Relaxed structures from a DFT study of F on C's site at the Si core of the Frank partial of vacancy type in SiC (P63mc)

They can include metastable forms and reference structures, such as a clean host or a free molecule. Learned potentials proposed many of the starting structures, and made any amorphous part.

The defect in the dipole's cell (C359FSi360, net moment 1 μB), relaxed in r2SCAN:
720
Lattice="15.9459 -19.0004 0.0069 16.0182 19.0004 0.1043 0 0 12.3107" pbc="T T T"
C 14.19 -6.493 0.047
C 19.471 -6.551 0.057
Si 15.974 -5.933 0.059
C 16.018 -4.062 0.087
C 10.705 -3.712 0.064
Si 17.779 -3.44 0.084
Si 12.543 -3.338 0.094
C 17.849 -1.567 0.111
Si 16.113 -0.935 0.133
Si 21.279 -0.935 0.074
C 8.989 2.869 0.117
C 24.685 2.954 0.11
C 14.285 3.414 0.15
C 19.483 3.417 0.139
Si 10.731 3.752 0.148
Si 21.244 3.971 0.135
Si 16.023 4.06 0.137
C 10.689 5.612 0.112
Si 7.123 5.754 0.065
C 21.276 5.834 0.113
C 16.007 5.934 0.116
Si 12.457 6.383 0.114
Si 17.768 6.571 0.11
C 7.131 7.662 0.061
C 12.468 8.263 0.094
C 17.768 8.463 0.092
Si 10.661 8.694 0.084
Si 15.992 9.081 0.091
C 10.663 10.578 0.063
C 12.683 -1.512 0.171
Si 10.975 -0.868 0.225
C 16.103 0.93 0.156
C 21.251 0.9 0.226
Si 19.514 1.546 0.177
Si 14.374 1.553 0.185
C 11.038 0.92 0.283
Si 9.22 1.027 0.393
Si 6.362 0.23 1.228
C 7.998 -3.323 1.411
Si 4.464 -2.307 1.428
Si 24.005 -0.893 1.356
C 4.503 -0.357 1.356
Si 0.819 0.327 1.449
C 16.803 -16.749 1.489
C 18.629 -14.196 1.527
C 13.25 -14.032 1.523
Si 15.047 -13.481 1.527
Si 20.415 -13.513 1.55
C 15.047 -11.568 1.548
C 9.73 -11.123 1.533
Si 13.285 -10.832 1.544
C 7.945 -8.4 1.512
Si 11.512 -8.156 1.545
C 6.166 -5.681 1.485
Si 7.97 -5.23 1.47
C 2.636 -2.903 1.458
Si 25.453 -2.818 1.54
C 6.356 2.288 1.483
Si 2.681 2.882 1.481
C 20.406 -11.583 1.572
Si 18.612 -10.993 1.562
C 18.598 -9.094 1.576
C 13.264 -8.939 1.557
C 23.926 -8.734 1.594
Si 16.828 -8.458 1.574
Si 22.122 -8.289 1.586
C 16.837 -6.57 1.595
C 22.122 -6.416 1.591
C 11.515 -6.273 1.559
Si 18.602 -5.938 1.598
Si 13.334 -5.836 1.588
Si 23.87 -5.664 1.583
C 18.629 -4.067 1.619
C 13.39 -3.986 1.628
C 23.846 -3.826 1.565
Si 15.173 -3.419 1.633
Si 20.376 -3.409 1.609
Si 9.815 -3.013 1.607
C 29.126 -2.925 1.586
C 20.452 -1.551 1.634
C 30.933 -0.301 1.579
Si 27.5 0.586 1.633
C 27.423 2.521 1.619
Si 29.234 3.05 1.612
Si 8.041 3.313 1.631
Si 23.878 3.734 1.641
C 8.033 5.226 1.616
C 23.934 5.598 1.625
Si 25.752 5.971 1.629
Si 9.779 6.107 1.643
Si 20.413 6.502 1.644
C 9.799 7.993 1.625
Si 7.984 8.386 1.601
C 15.122 8.429 1.633
C 20.418 8.385 1.628
Si 23.996 8.707 1.625
Si 13.328 8.952 1.629
Si 18.656 9.075 1.628
C 13.318 10.854 1.609
C 18.644 10.974 1.612
Si 11.509 11.32 1.599
Si 22.204 11.407 1.611
Si 16.861 11.634 1.609
C 11.496 13.242 1.584
C 16.847 13.556 1.593
Si 13.225 14.097 1.589
Si 18.644 14.171 1.586
Si 14.992 16.758 1.576
C 15.265 -1.554 1.675
Si 13.54 -0.914 1.707
Si 18.698 -0.939 1.655
C 13.558 0.928 1.738
C 18.645 0.924 1.69
Si 16.924 1.563 1.693
C 11.675 3.326 1.698
C 22.086 3.327 1.683
C 16.881 3.441 1.677
Si 13.404 3.995 1.686
Si 18.627 4.058 1.671
C 13.369 5.848 1.657
C 18.636 5.932 1.651
Si 15.123 6.542 1.652
C 9.947 -1.179 1.794
Si 11.821 1.51 1.796
Si 22.12 1.48 1.82
F 25.905 0.386 1.913
C 8.762 -0.069 2.044
C 7.285 -0.562 2.614
Si 7.183 -2.514 2.906
Si 3.582 0.307 2.931
C 14.078 -16.683 3.043
Si 15.902 -16.089 3.038
C 8.831 -5.958 3.026
Si 5.316 -4.952 3.017
C 5.35 -3.006 2.977
C 1.74 -0.323 2.977
C 3.6 2.24 3.01
Si 5.414 2.912 3.031
C 15.929 -14.167 3.061
Si 17.725 -13.55 3.07
Si 12.387 -13.304 3.066
C 17.723 -11.633 3.095
C 12.386 -11.392 3.082
Si 15.947 -10.968 3.091
Si 21.269 -10.876 3.117
Si 10.637 -10.581 3.072
C 15.935 -9.074 3.108
C 21.255 -8.986 3.119
C 10.599 -8.689 3.078
Si 14.176 -8.371 3.102
Si 19.474 -8.428 3.118
Si 24.798 -8.017 3.129
Si 8.846 -7.859 3.05
C 14.19 -6.492 3.124
C 19.48 -6.54 3.133
C 24.798 -6.138 3.118
Si 15.975 -5.931 3.137
Si 21.235 -5.851 3.132
Si 10.658 -5.577 3.097
Si 26.51 -5.213 3.111
C 21.249 -3.983 3.141
C 10.705 -3.712 3.142
Si 22.982 -3.267 3.099
C 26.47 -3.245 3.088
Si 28.188 -2.314 3.122
C 23.125 -1.353 3.067
Si 30.048 0.363 3.147
C 5.391 4.877 3.081
Si 7.123 5.755 3.142
C 7.131 7.663 3.138
C 10.661 10.582 3.137
Si 14.177 11.561 3.145
Si 19.541 11.582 3.148
C 14.153 13.501 3.129
C 19.532 13.504 3.129
Si 15.936 14.189 3.129
C 15.917 16.119 3.116
Si 17.741 16.751 3.101
C 16.02 -4.061 3.166
Si 17.782 -3.438 3.165
Si 12.543 -3.338 3.172
C 17.854 -1.565 3.197
C 12.683 -1.512 3.249
Si 16.116 -0.934 3.215
Si 21.304 -0.909 3.181
C 28.199 -0.251 3.154
C 16.106 0.932 3.243
Si 19.462 1.554 3.232
C 8.989 2.869 3.195
C 24.703 3.093 3.198
Si 26.549 3.299 3.173
C 14.285 3.414 3.229
C 19.471 3.425 3.211
Si 10.731 3.753 3.226
Si 21.232 3.987 3.209
Si 16.023 4.06 3.217
C 26.608 5.225 3.165
C 10.689 5.613 3.189
C 21.272 5.846 3.183
C 16.007 5.934 3.194
Si 23.076 6.309 3.166
Si 12.457 6.384 3.192
Si 17.768 6.572 3.189
C 23.079 8.188 3.163
C 12.467 8.265 3.172
C 17.768 8.464 3.171
Si 10.659 8.697 3.161
Si 21.324 8.947 3.165
Si 15.992 9.082 3.169
C 21.306 10.839 3.152
C 15.976 10.985 3.151
Si 10.975 -0.868 3.303
C 21.155 0.911 3.27
Si 14.375 1.553 3.268
C 11.038 0.921 3.362
Si 9.22 1.027 3.471
Si 24.129 1.375 3.48
Si 6.362 0.23 4.306
C 4.503 -0.357 4.435
Si 7.97 -5.23 4.547
C 7.998 -3.323 4.489
C 2.636 -2.903 4.537
Si 4.464 -2.307 4.506
Si 0.824 0.326 4.535
C 16.805 -16.75 4.569
C 18.629 -14.196 4.605
C 13.244 -14.039 4.6
Si 15.042 -13.487 4.604
Si 20.415 -13.512 4.627
C 15.047 -11.57 4.626
C 20.407 -11.582 4.648
C 9.735 -11.108 4.61
Si 18.613 -10.992 4.639
Si 13.288 -10.827 4.623
C 13.265 -8.935 4.636
C 7.945 -8.397 4.59
Si 11.512 -8.154 4.622
C 11.515 -6.272 4.636
C 6.165 -5.68 4.563
C 23.834 -3.861 4.643
Si 24.206 -1.082 4.627
C 25.294 0.455 4.644
C 6.356 2.288 4.561
Si 2.681 2.882 4.56
C 11.49 13.25 4.648
C 18.599 -9.092 4.652
C 23.926 -8.732 4.667
Si 16.829 -8.456 4.651
Si 22.119 -8.294 4.662
C 16.84 -6.567 4.672
C 22.117 -6.425 4.668
Si 18.606 -5.935 4.676
Si 13.334 -5.836 4.666
Si 23.86 -5.685 4.656
C 18.638 -4.063 4.697
C 13.39 -3.986 4.706
Si 15.173 -3.419 4.711
Si 20.388 -3.402 4.691
Si 9.815 -3.013 4.684
Si 25.487 -2.941 4.651
C 29.123 -2.927 4.663
C 20.47 -1.545 4.723
Si 18.711 -0.935 4.738
C 30.949 -0.304 4.67
Si 27.225 0.542 4.658
C 27.388 2.516 4.695
Si 29.21 3.028 4.689
Si 8.041 3.314 4.708
C 22.074 3.381 4.75
Si 23.869 3.815 4.733
C 8.033 5.226 4.693
C 23.933 5.652 4.715
C 13.369 5.848 4.734
C 18.638 5.932 4.731
Si 25.759 5.993 4.706
Si 9.779 6.107 4.72
Si 15.123 6.542 4.73
Si 20.415 6.503 4.725
C 9.799 7.993 4.702
Si 7.985 8.387 4.677
C 15.121 8.43 4.711
C 20.419 8.386 4.707
Si 23.995 8.712 4.703
Si 13.327 8.953 4.707
Si 18.657 9.075 4.706
C 13.316 10.856 4.686
C 18.644 10.974 4.69
Si 11.508 11.323 4.67
Si 22.203 11.409 4.689
Si 16.861 11.634 4.687
C 16.846 13.556 4.671
Si 13.223 14.099 4.664
Si 18.644 14.172 4.664
Si 14.993 16.756 4.657
C 15.264 -1.554 4.753
Si 13.539 -0.914 4.786
C 13.557 0.928 4.819
C 18.663 0.929 4.784
Si 22.103 1.527 4.763
Si 16.935 1.564 4.783
C 11.675 3.326 4.776
C 16.884 3.441 4.758
Si 13.405 3.995 4.765
Si 18.631 4.057 4.752
C 9.946 -1.18 4.872
Si 11.821 1.51 4.875
C 8.762 -0.069 5.121
C 7.284 -0.563 5.692
Si 7.183 -2.514 5.984
Si 3.582 0.306 6.011
C 14.062 -16.692 6.117
Si 15.891 -16.096 6.113
C 15.924 -14.172 6.139
Si 17.723 -13.553 6.147
Si 12.39 -13.302 6.143
Si 8.846 -7.858 6.129
C 8.83 -5.958 6.104
Si 5.315 -4.952 6.095
C 5.349 -3.007 6.055
C 1.742 -0.325 6.059
C 3.599 2.239 6.089
Si 5.413 2.911 6.109
C 17.722 -11.635 6.171
C 12.388 -11.389 6.159
Si 15.946 -10.969 6.169
Si 21.268 -10.879 6.195
Si 10.639 -10.577 6.152
C 15.935 -9.075 6.185
C 21.254 -8.99 6.197
C 10.6 -8.685 6.157
Si 14.176 -8.37 6.181
Si 19.473 -8.431 6.196
Si 24.798 -8.026 6.205
C 14.191 -6.492 6.202
C 19.478 -6.544 6.212
C 24.798 -6.152 6.193
Si 15.976 -5.931 6.214
Si 21.233 -5.86 6.211
Si 10.657 -5.577 6.175
Si 26.519 -5.246 6.2
C 16.022 -4.061 6.243
C 21.248 -3.996 6.222
C 10.704 -3.712 6.219
Si 17.784 -3.438 6.241
Si 12.542 -3.338 6.249
Si 22.986 -3.308 6.195
C 26.491 -3.313 6.191
Si 28.171 -2.326 6.2
C 23.148 -1.413 6.178
C 28.102 -0.271 6.19
Si 29.993 0.356 6.199
Si 24.562 1.243 6.209
C 24.706 3.086 6.247
Si 26.557 3.32 6.238
C 5.391 4.876 6.159
C 26.609 5.241 6.243
Si 7.123 5.754 6.219
C 7.131 7.662 6.215
C 23.078 8.2 6.245
C 12.468 8.263 6.249
C 17.769 8.464 6.249
Si 10.661 8.695 6.237
Si 21.322 8.951 6.245
Si 15.992 9.081 6.247
C 10.664 10.58 6.213
C 21.305 10.842 6.23
C 15.975 10.985 6.228
Si 14.176 11.559 6.223
Si 19.541 11.583 6.226
C 14.15 13.5 6.206
C 19.531 13.504 6.207
Si 15.934 14.188 6.207
C 15.915 16.116 6.195
Si 17.74 16.75 6.18
C 17.856 -1.566 6.272
C 12.681 -1.512 6.326
Si 16.118 -0.935 6.292
Si 21.35 -0.907 6.253
C 16.109 0.93 6.324
C 21.29 0.923 6.333
Si 14.377 1.553 6.347
Si 19.538 1.551 6.313
C 8.989 2.869 6.273
C 14.287 3.413 6.307
C 19.485 3.422 6.291
Si 10.731 3.752 6.303
Si 21.242 3.986 6.294
Si 16.025 4.06 6.295
C 10.689 5.613 6.267
C 21.276 5.848 6.27
C 16.008 5.934 6.272
Si 23.074 6.328 6.255
Si 12.457 6.383 6.269
Si 17.769 6.572 6.268
Si 10.974 -0.868 6.381
C 11.038 0.92 6.44
Si 9.219 1.027 6.549
Si 6.362 0.229 7.384
C 4.503 -0.358 7.513
C 16.797 -16.753 7.646
C 6.165 -5.68 7.641
Si 7.97 -5.23 7.626
C 7.998 -3.323 7.567
C 2.636 -2.904 7.615
Si 4.464 -2.308 7.585
Si 0.807 0.324 7.607
C 6.356 2.288 7.638
Si 2.676 2.88 7.637
C 18.626 -14.198 7.682
C 13.244 -14.041 7.677
Si 15.04 -13.489 7.682
Si 20.414 -13.514 7.705
C 15.046 -11.572 7.703
C 20.406 -11.585 7.726
C 9.734 -11.108 7.688
Si 18.611 -10.994 7.716
Si 13.288 -10.828 7.701
C 18.598 -9.095 7.73
C 13.265 -8.936 7.714
C 23.927 -8.739 7.745
Si 16.829 -8.458 7.729
C 7.945 -8.396 7.67
Si 22.119 -8.301 7.74
Si 11.512 -8.155 7.702
C 16.839 -6.569 7.75
C 22.116 -6.434 7.747
C 11.515 -6.272 7.715
Si 13.334 -5.836 7.744
Si 23.865 -5.708 7.738
C 23.841 -3.892 7.73
Si 25.491 -2.969 7.735
C 29.117 -2.931 7.741
Si 24.224 -1.097 7.707
C 30.915 -0.307 7.735
C 25.361 0.417 7.682
Si 27.245 0.514 7.732
C 11.496 13.228 7.735
C 16.845 13.555 7.749
Si 13.221 14.094 7.743
Si 18.643 14.171 7.742
Si 14.983 16.755 7.732
Si 18.605 -5.936 7.754
C 18.637 -4.063 7.773
C 13.389 -3.987 7.783
Si 15.172 -3.42 7.787
Si 20.387 -3.402 7.765
Si 9.815 -3.014 7.762
C 15.261 -1.555 7.827
C 20.477 -1.541 7.786
Si 18.718 -0.938 7.808
C 18.694 0.927 7.848
C 27.387 2.515 7.767
Si 29.204 3.025 7.765
Si 8.04 3.313 7.786
C 22.098 3.347 7.827
C 16.889 3.44 7.834
Si 23.882 3.789 7.792
Si 13.405 3.995 7.842
Si 18.636 4.053 7.828
C 8.033 5.225 7.771
C 23.938 5.637 7.785
C 13.37 5.847 7.812
C 18.64 5.93 7.809
Si 25.759 5.994 7.786
Si 9.779 6.106 7.797
Si 15.124 6.541 7.808
Si 20.416 6.504 7.804
C 9.8 7.991 7.779
Si 7.985 8.383 7.755
C 15.123 8.427 7.789
C 20.419 8.387 7.787
Si 23.996 8.714 7.785
Si 13.33 8.949 7.785
Si 18.657 9.075 7.785
C 13.32 10.85 7.764
C 18.643 10.974 7.768
Si 11.511 11.31 7.752
Si 22.204 11.409 7.768
Si 16.861 11.633 7.765
C 9.945 -1.18 7.949
Si 13.538 -0.915 7.862
C 13.558 0.928 7.896
Si 22.221 1.489 7.905
Si 16.954 1.563 7.853
C 11.675 3.326 7.854
Si 11.821 1.51 7.953
C 8.761 -0.07 8.199
C 7.284 -0.563 8.77
C 5.349 -3.007 9.133
Si 7.183 -2.514 9.061
C 1.734 -0.325 9.131
Si 3.578 0.306 9.086
Si 24.52 1.235 9.127
C 14.056 -16.695 9.194
Si 15.887 -16.098 9.191
C 15.922 -14.174 9.217
Si 17.721 -13.555 9.225
Si 12.387 -13.306 9.22
C 17.721 -11.637 9.25
C 12.386 -11.393 9.236
Si 15.945 -10.971 9.247
Si 10.638 -10.582 9.231
C 10.599 -8.689 9.236
Si 8.847 -7.859 9.208
C 8.831 -5.958 9.183
Si 5.316 -4.952 9.172
C 23.133 -1.435 9.233
C 3.597 2.238 9.165
Si 5.413 2.911 9.186
C 5.39 4.875 9.236
Si 21.268 -10.881 9.273
C 15.935 -9.077 9.263
C 21.253 -8.994 9.275
Si 14.176 -8.372 9.259
Si 19.472 -8.434 9.274
Si 24.801 -8.036 9.285
C 14.19 -6.493 9.28
C 19.476 -6.547 9.29
C 24.803 -6.169 9.275
Si 15.975 -5.932 9.291
Si 21.23 -5.867 9.288
Si 10.658 -5.577 9.254
Si 26.521 -5.257 9.282
C 16.018 -4.062 9.319
C 21.24 -4.002 9.298
C 10.704 -3.712 9.297
Si 17.779 -3.439 9.316
Si 12.542 -3.339 9.326
Si 22.98 -3.328 9.266
C 26.493 -3.328 9.274
Si 28.168 -2.331 9.28
C 17.848 -1.566 9.339
Si 21.337 -0.919 9.329
C 28.101 -0.277 9.281
Si 29.985 0.353 9.278
C 24.709 3.068 9.314
Si 26.553 3.309 9.312
C 26.608 5.233 9.32
C 10.689 5.612 9.344
Si 7.123 5.753 9.297
C 21.278 5.839 9.343
C 16.008 5.933 9.35
Si 23.079 6.307 9.33
Si 12.458 6.382 9.347
Si 17.77 6.57 9.344
C 7.131 7.662 9.293
C 23.081 8.186 9.324
C 12.47 8.261 9.327
C 17.769 8.463 9.326
Si 10.663 8.691 9.317
Si 21.325 8.946 9.323
Si 15.992 9.08 9.324
C 10.667 10.573 9.295
C 21.306 10.839 9.309
C 15.976 10.984 9.307
Si 14.176 11.558 9.301
Si 19.541 11.582 9.304
C 14.15 13.499 9.286
C 19.532 13.503 9.285
Si 15.933 14.188 9.285
C 15.912 16.117 9.271
Si 17.737 16.749 9.256
C 12.681 -1.513 9.404
Si 16.114 -0.935 9.363
C 16.118 0.931 9.394
C 21.272 0.909 9.422
Si 19.536 1.546 9.392
Si 14.382 1.553 9.421
C 8.988 2.869 9.35
C 14.288 3.413 9.384
C 19.488 3.417 9.367
Si 10.731 3.752 9.381
Si 21.249 3.975 9.362
Si 16.027 4.058 9.371
Si 10.974 -0.868 9.458
C 11.036 0.92 9.516
Si 9.218 1.027 9.626
Si 6.361 0.229 10.46
C 7.998 -3.323 10.645
C 4.502 -0.358 10.589
C 16.8 -16.752 10.721
C 7.946 -8.4 10.747
C 6.166 -5.681 10.719
Si 7.97 -5.231 10.703
C 2.636 -2.904 10.691
Si 4.463 -2.308 10.661
Si 24.186 -1.144 10.747
Si 0.812 0.325 10.682
C 25.279 0.398 10.686
C 6.355 2.288 10.716
Si 2.678 2.88 10.713
C 18.627 -14.198 10.759
C 13.238 -14.049 10.755
Si 15.037 -13.492 10.76
Si 20.414 -13.514 10.783
C 15.044 -11.574 10.782
C 20.406 -11.584 10.805
C 9.731 -11.122 10.767
Si 18.612 -10.995 10.794
Si 13.285 -10.833 10.779
C 18.598 -9.097 10.807
C 13.264 -8.94 10.793
C 23.927 -8.738 10.827
Si 16.828 -8.459 10.806
Si 22.118 -8.304 10.818
Si 11.512 -8.157 10.78
C 16.836 -6.571 10.827
C 22.113 -6.439 10.824
C 11.515 -6.273 10.793
Si 18.601 -5.94 10.831
Si 13.333 -5.837 10.821
Si 23.863 -5.72 10.813
C 18.627 -4.069 10.849
C 23.835 -3.911 10.802
Si 20.373 -3.41 10.838
Si 9.815 -3.013 10.84
Si 25.484 -2.983 10.809
C 29.119 -2.928 10.822
C 20.436 -1.551 10.846
C 30.922 -0.306 10.809
Si 27.194 0.52 10.8
C 27.374 2.496 10.842
Si 29.198 3.017 10.841
C 8.033 5.225 10.849
Si 7.986 8.383 10.835
C 13.319 10.851 10.843
C 18.644 10.973 10.846
Si 11.51 11.313 10.834
Si 22.204 11.407 10.845
Si 16.861 11.633 10.842
C 11.494 13.234 10.823
C 16.846 13.555 10.826
Si 13.221 14.094 10.823
Si 18.644 14.171 10.819
Si 14.985 16.754 10.81
C 13.389 -3.987 10.861
Si 15.172 -3.42 10.864
C 15.263 -1.555 10.904
Si 13.539 -0.915 10.939
Si 18.695 -0.938 10.877
C 18.687 0.927 10.93
Si 16.948 1.563 10.931
Si 8.04 3.313 10.864
C 11.675 3.326 10.931
C 22.081 3.346 10.908
C 16.889 3.44 10.912
Si 23.879 3.741 10.873
Si 13.405 3.995 10.918
Si 18.637 4.051 10.904
C 23.938 5.601 10.867
C 13.37 5.847 10.89
C 18.64 5.928 10.886
Si 25.755 5.974 10.864
Si 9.779 6.106 10.876
Si 15.123 6.541 10.885
Si 20.417 6.496 10.88
C 9.8 7.991 10.858
C 15.122 8.428 10.866
C 20.419 8.381 10.864
Si 23.996 8.707 10.861
Si 13.329 8.95 10.862
Si 18.657 9.073 10.862
C 9.946 -1.18 11.027
C 13.557 0.928 10.969
Si 11.82 1.51 11.028
Si 22.126 1.494 11.002
C 8.761 -0.069 11.277
C 7.284 -0.563 11.847
Si 7.183 -2.514 12.139
Si 24.263 1.135 12.077
Si 5.316 -4.952 12.25
C 5.349 -3.007 12.21
C 23.02 -1.5 12.232
C 1.738 -0.324 12.208
Si 3.581 0.306 12.163
C 3.599 2.239 12.243
C 14.067 -16.687 12.27
Si 15.897 -16.093 12.267
C 15.926 -14.17 12.294
Si 17.724 -13.552 12.302
Si 12.376 -13.32 12.297
C 17.722 -11.635 12.327
C 12.379 -11.403 12.314
Si 15.946 -10.97 12.323
Si 10.634 -10.586 12.307
C 15.935 -9.076 12.34
C 10.599 -8.692 12.313
Si 14.176 -8.372 12.336
Si 8.847 -7.86 12.284
C 8.831 -5.959 12.26
Si 10.658 -5.577 12.331
Si 22.951 -3.343 12.325
Si 30.015 0.363 12.347
Si 5.413 2.911 12.264
C 5.391 4.876 12.314
C 15.916 16.118 12.348
Si 17.74 16.75 12.333
Si 21.269 -10.878 12.352
C 21.253 -8.989 12.356
Si 19.471 -8.435 12.351
Si 24.799 -8.025 12.369
C 24.799 -6.151 12.361
Si 21.223 -5.871 12.364
Si 26.515 -5.235 12.367
C 21.221 -4.017 12.372
C 26.484 -3.293 12.356
Si 28.172 -2.329 12.36
C 28.102 -0.258 12.36
Si 26.535 3.257 12.391
C 26.593 5.195 12.401
Si 23.079 6.299 12.405
C 23.08 8.181 12.398
Si 21.325 8.944 12.399
C 21.307 10.837 12.385
C 15.976 10.984 12.384
Si 14.177 11.559 12.379
Si 19.542 11.581 12.381
C 14.152 13.5 12.363
C 19.532 13.503 12.362
Si 15.936 14.188 12.362
